DFT results

1. K₂B₂S₇ (C2/c): r2SCAN+rVV10 bulk modulus B 24 GPa
2. Nd₂Fe₄Co₁₃ (R3m): r²SCAN enthalpy of formation -0.04 eV atom⁻¹